| formula | symmetry | method | result |
|---|---|---|---|
| orthorhombic KRhPaS3 (potassium rhodium protactinium sulfide) | Cmcm | DFT (r2SCAN) | ε″ (interband, 3 eV) 6.5; ε″ (interband, 5 eV) 4.9 |
| trigonal KZnPuBr6 (potassium zinc plutonium bromide) | P-31c | r²SCAN+U | ⟨V_Bader⟩(K) 23.1 Å³; ⟨V_Bader⟩(Zn) 11.7 Å³; ⟨V_Bader⟩(Pu) 21.7 Å³; ⟨V_Bader⟩(Br) 41.4 Å³ |